Computed values

When cubic Laves phase V2Zr is calculated with WC, the average DOS within approximately ±0.4 eV of the Fermi level is 1.958 states/eV per atom.